Calculated properties

| Compound | Case | Theory | Remark | log10(R_Mo(110)/R_TiO2) for uptake at 250 °C |
|---|---|---|---|---|
| pristine Mo(110) compared to a-TiO2 with a surface OH density of 4.1 per nm² | initial uptake of MoO2Cl2 after the inhibitor butylphosphonic acid (100 Pa; a full layer wherever it stays), at 10 Pa precursor | transition-state theory on optB88-vdW//r²SCAN+rVV10 (no better than guessing on published processes) | r2SCAN+rVV10 missed its lab check on sticking probabilities; first steps on ideal surfaces, not a film's selectivity; one patch of a glass that a learned potential made; this approach missed its lab check on selectivity | -22.5 |